Simulation summary

crystal, space group, system, theory, calculated energy gap [eV], measured
zinc-blende AlP, "F4̄3m, No. 216", -, GW (G0W0 from LDA), 2.38, "band gap = 2.49 eV (zincblende, 0 K, indirect)"
zinc-blende GeSi, -, 1 GPa, GW (G0W0 from PBE), 1.00, "Si0.5Ge0.5 (alloy, amorphous): optical gap = 1.45 eV (film, hydrogenated a-Si,Ge:H, about 50 at.% Ge, glow discharge, Tauc plot)"
spinel Mg₂O₄Si, -, -0.8% (001) biaxial strain, GGA-PBEsol, 5.02, "unstrained Mg2O4Si (forsterite, Pnma): band gap = 8.8 eV"
NbRuSb, "F4̄3m, No. 216", constrained to the NbFeSb lattice, B3LYP, 1.26, -